Calculated properties

- the reaction cyclo[CCH2CH2CHCHCHCH2CH]* → cyclo[CCH2CH2CCHCH2CHCH]* + H* on Ir(100): rev-vdW-DF2 (remark: not checked against measurements) energy of reaction with all species adsorbed separately -0.36 eV